First-principles data

At the DFT-PBEsol level, GaCo₄ (I4/m) shows a current weighted mean free path at 300 K of 19 nm and a currents spin polarisation towards the majority of 94 %.
According to DFT-PBEsol, L10 NiFe has a current weighted mean free path at 300 K of 48 nm and a currents spin polarisation towards the majority of 75 %.